Calculated properties

Task: estimate the r2SCAN result for MgCuO2 (space group Cmme) (+3% uniaxial strain along [010]).
Answer: density of states within about 0.2 eV of the Fermi level 0.260 states/eV per atom, energy relative to the unstrained cell 5.162 meV/atom and uniaxial stress, positive in tension 5.536 GPa